DFT results

At the r2SCAN level, η-AuSn4 in Ccce shows a density of states within about 0.4 eV of the Fermi level of 0.405 states/eV per atom.
At the r2SCAN level, WPtCu in P4/nmm, #129 shows a density of states within about 0.4 eV of the Fermi level of 0.407 states/eV per atom.
At the LDA level, Ge₂SnPbC₂ in Pmm2, #25 (2 + 2 superlattice) (remark: doubtful: the cells may differ in a second way, such as a distortion that only some of them made, so their differences needn't come from the stated change) shows a density of states within about 0.4 eV of the Fermi level of 0.292 states/eV per atom.
At the r2SCAN level, Cr₄CoRh in F4̄3m, #216 (1 + 1 superlattice) shows a density of states within about 0.4 eV of the Fermi level of 0.900 states/eV per atom.
At the mBEEF level, Ta₂Rh₂CuAu in P4mm, #99 (1 + 1 superlattice) shows a density of states within about 0.4 eV of the Fermi level of 0.568 states/eV per atom.
According to PBEsol, InSnCu₂ in P6̄m2, #187 (3 + 3 superlattice) has a density of states within about 0.4 eV of the Fermi level of 0.364 states/eV per atom.
At the TM level, Rh₃Ni in Pm3̄m, #221 shows a density of states within about 0.4 eV of the Fermi level of 1.295 states/eV per atom, a spin polarisation near the Fermi level of -12.04 % and a largest spin moment on one atom of 0.877 μB.
According to HSE06, AlGaTe2 in P4/mmm (3 + 3 superlattice) has a density of states within about 0.4 eV of the Fermi level of 0.383 states/eV per atom.
According to PBEsol, Hf₄Cr₂ZnCd in Pmmm, #47 (2 + 2 superlattice) has a density of states within about 0.4 eV of the Fermi level of 1.033 states/eV per atom.
According to PBEsol, Zr₄C in Pm3̄m, #221 has a density of states within about 0.4 eV of the Fermi level of 1.122 states/eV per atom.
According to r2SCAN-L, HfZrTi2Te8 in P2/m (1 + 1 superlattice) has a density of states within about 0.4 eV of the Fermi level of 0.417 states/eV per atom.
At the r2SCAN level, Sc₂Ni₈ZnAu in P4̄m2, #115 (2 + 2 superlattice) shows a density of states within about 0.4 eV of the Fermi level of 0.832 states/eV per atom.
At the SOGGA level, V₂B₃ in Cmcm, #63 shows a density of states within about 0.4 eV of the Fermi level of 0.383 states/eV per atom.
According to OFR2, InGaAl₂Sb₂As₂ in P2, #3 (1 + 1 superlattice) has a density of states within about 0.4 eV of the Fermi level of 0.360 states/eV per atom.
According to r2SCAN, HfCoB₃ in Cmcm, #63 has a density of states within about 0.4 eV of the Fermi level of 0.205 states/eV per atom.
According to r2SCAN, BaCo₂GaAs in Cmme, #67 (2 + 2 superlattice) (remark: doubtful) has a density of states within about 0.4 eV of the Fermi level of 0.602 states/eV per atom, a spin polarisation near the Fermi level of -6.29 % and a largest spin moment on one atom of 0.934 μB.
At the LDA level, Ag₈InSbBi₂ in P4̄m2, #115 (1 + 1 superlattice) shows a density of states within about 0.4 eV of the Fermi level of 0.351 states/eV per atom.
At the r2SCAN+SOC level, IrRh₂Ga₃ in P4/mmm, #123 shows a density of states within about 0.4 eV of the Fermi level of 0.397 states/eV per atom.
At the SCAN+rVV10 level, TiSnS₄ in C2/m, #12 shows a density of states within about 0.4 eV of the Fermi level of 0.129 states/eV per atom.
According to r2SCAN, Pd2AlCu in Pmma (4 + 4 superlattice) has a density of states within about 0.4 eV of the Fermi level of 0.340 states/eV per atom.
According to r2SCAN, Rh₆FeIr in P6̄m2, #187 (1 + 1 superlattice) has a density of states within about 0.4 eV of the Fermi level of 1.071 states/eV per atom, a spin polarisation near the Fermi level of 16.10 % and a largest spin moment on one atom of 3.436 μB.
At the r2SCAN+D3(BJ) level, NbS₂ in P6₃/mmc, #194 shows a density of states within about 0.4 eV of the Fermi level of 0.575 states/eV per atom.
According to r2SCAN, Ta3Nb3Te2 in R32 (1 + 1 superlattice) has a density of states within about 0.4 eV of the Fermi level of 0.487 states/eV per atom.
At the LDA level, Cd2Ti4SiC in P2/m (1 + 1 superlattice) shows a density of states within about 0.4 eV of the Fermi level of 0.668 states/eV per atom.
According to PBEsol, Hf₃Au in P4/mmm, #123 has a density of states within about 0.4 eV of the Fermi level of 0.812 states/eV per atom.
According to PBEsol, LuScCu₂Si₂ in P6̄m2, #187 (2 + 2 superlattice) has a density of states within about 0.4 eV of the Fermi level of 0.417 states/eV per atom.
According to PBEsol, Ti6InSn in P21/m (2 + 2 superlattice) has a density of states within about 0.4 eV of the Fermi level of 1.114 states/eV per atom.
At the r2SCAN+D3(BJ) level, Ca₂SnPbAsP in P4mm, #99 (1 + 1 superlattice) shows a density of states within about 0.4 eV of the Fermi level of 0.219 states/eV per atom.
At the PBEsol level, AlB2 in P6/mmm shows a density of states within about 0.4 eV of the Fermi level of 0.126 states/eV per atom.
According to OFR2, NbSeS in P3m1, #156 (4 + 4 superlattice) has a density of states within about 0.4 eV of the Fermi level of 0.543 states/eV per atom.
According to WC, MoNi3 in P63/mmc has a density of states within about 0.4 eV of the Fermi level of 1.083 states/eV per atom.
At the WC level, hcp Y in P63/mmc shows a density of states within about 0.4 eV of the Fermi level of 1.736 states/eV per atom.